DFT results

TiNi6In [P4/mmm]
functional: r2SCAN
spectral extent of optical hyperbolicity: 0.00 eV
mean ε2 over 800–2500 nm (interband only, no Drude term): 54

Sr6Rh2Ag [P-31m]
functional: r2SCAN
spectral extent of optical hyperbolicity: 0.00 eV
mean ε2 over 800–2500 nm (interband only, no Drude term): 26

Sc₆Pd₅Ge [Immm]
functional: r2SCAN
spectral extent of optical hyperbolicity: 0.00 eV
mean ε2 over 800–2500 nm (interband only, no Drude term): 25

BaAgZn₂ [R3m]
functional: r2SCAN
spectral extent of optical hyperbolicity: 0.00 eV
mean ε2 over 800–2500 nm (interband only, no Drude term): 27

CaCu₆Sn₂ [P4/mmm]
functional: r2SCAN
spectral extent of optical hyperbolicity: 0.00 eV
mean ε2 over 800–2500 nm (interband only, no Drude term): 33

Zr₃Rh₂Pd [P4/mmm]
functional: r2SCAN
spectral extent of optical hyperbolicity: 0.00 eV
mean ε2 over 800–2500 nm (interband only, no Drude term): 33

YAu₃ [Pmmn]
functional: r2SCAN
spectral extent of optical hyperbolicity: 0.00 eV
mean ε2 over 800–2500 nm (interband only, no Drude term): 45

NiIn₃ [Cmcm]
functional: r2SCAN
spectral extent of optical hyperbolicity: 0.00 eV
mean ε2 over 800–2500 nm (interband only, no Drude term): 56

CaMo2Si2C [P4/mmm]
functional: r2SCAN
spectral extent of optical hyperbolicity: 0.00 eV
mean ε2 over 800–2500 nm (interband only, no Drude term): 25

Mg₈PdIn₂ [I4/mmm]
functional: r2SCAN
spectral extent of optical hyperbolicity: 0.00 eV
mean ε2 over 800–2500 nm (interband only, no Drude term): 59

MgNi₃Al₉ [C2/m]
functional: r2SCAN
spectral extent of optical hyperbolicity: 0.00 eV
mean ε2 over 800–2500 nm (interband only, no Drude term): 68

ScCo₄P₂ [P4₂/mnm]
functional: r2SCAN
spectral extent of optical hyperbolicity: 0.00 eV
mean ε2 over 800–2500 nm (interband only, no Drude term): 43

Cu₇Ag [Cmmm]
functional: r2SCAN
spectral extent of optical hyperbolicity: 0.00 eV
mean ε2 over 800–2500 nm (interband only, no Drude term): 1.4

Zr2PdBe2 [P4/mbm]
functional: r2SCAN
spectral extent of optical hyperbolicity: 0.00 eV
mean ε2 over 800–2500 nm (interband only, no Drude term): 37

Sr₂Rh₄AgSn₃ [P4̄m2]
functional: r2SCAN
spectral extent of optical hyperbolicity: 0.00 eV
mean ε2 over 800–2500 nm (interband only, no Drude term): 40

Ca₈Pd₃Pt₂ [Cmmm]
functional: r2SCAN
spectral extent of optical hyperbolicity: 0.00 eV
mean ε2 over 800–2500 nm (interband only, no Drude term): 33

RhCuAl₂ [P4/mmm]
functional: r2SCAN
spectral extent of optical hyperbolicity: 0.00 eV
mean ε2 over 800–2500 nm (interband only, no Drude term): 24

Sc₄InC₂Sb [P6̄m2]
functional: r2SCAN
spectral extent of optical hyperbolicity: 0.31 eV
mean ε2 over 800–2500 nm (interband only, no Drude term): 24

Ir₂HfIn [I4/mmm]
functional: r2SCAN
spectral extent of optical hyperbolicity: 1.50 eV
mean ε2 over 800–2500 nm (interband only, no Drude term): 8.2

Sc₂Ni₂Sn [Cmmm]
functional: r2SCAN
spectral extent of optical hyperbolicity: 0.00 eV
mean ε2 over 800–2500 nm (interband only, no Drude term): 28

BaPt2SnSb [P21/m]
functional: r2SCAN
spectral extent of optical hyperbolicity: 0.00 eV
mean ε2 over 800–2500 nm (interband only, no Drude term): 26

BaNi₂As₄ [I4/mmm]
functional: r2SCAN
spectral extent of optical hyperbolicity: 0.00 eV
mean ε2 over 800–2500 nm (interband only, no Drude term): 21

RhCu₃Ga₃ [P6₃/m]
functional: r2SCAN
spectral extent of optical hyperbolicity: 0.00 eV
mean ε2 over 800–2500 nm (interband only, no Drude term): 34

Sc₃Rh [Immm]
functional: r2SCAN
spectral extent of optical hyperbolicity: 0.00 eV
mean ε2 over 800–2500 nm (interband only, no Drude term): 28

Ti₄AuC₂Bi [P6̄m2]
functional: r2SCAN
spectral extent of optical hyperbolicity: 0.00 eV
mean ε2 over 800–2500 nm (interband only, no Drude term): 46

ScW₂Mo₈ [C2/m]
functional: r2SCAN
spectral extent of optical hyperbolicity: 0.00 eV
mean ε2 over 800–2500 nm (interband only, no Drude term): 51

SrRu2Ga3 [Cmcm]
functional: r2SCAN
spectral extent of optical hyperbolicity: 0.00 eV
mean ε2 over 800–2500 nm (interband only, no Drude term): 37

Ni₉SnGe₂ [P4/mmm]
functional: r2SCAN
spectral extent of optical hyperbolicity: 0.00 eV
mean ε2 over 800–2500 nm (interband only, no Drude term): 63

Sr₂Pt₄Zn₃Sn [P4̄m2]
functional: r2SCAN
spectral extent of optical hyperbolicity: 0.00 eV
mean ε2 over 800–2500 nm (interband only, no Drude term): 42

CaAg₂Bi₂ [Cmcm]
functional: r2SCAN+rVV10
spectral extent of optical hyperbolicity: 0.00 eV
mean ε2 over 800–2500 nm (interband only, no Drude term): 37

La₄AgAl [P2₁/m]
functional: r2SCAN
spectral extent of optical hyperbolicity: 0.00 eV
mean ε2 over 800–2500 nm (interband only, no Drude term): 46

Ta₃Nb₂W [P2₁/m]
functional: r2SCAN
spectral extent of optical hyperbolicity: 0.00 eV
mean ε2 over 800–2500 nm (interband only, no Drude term): 25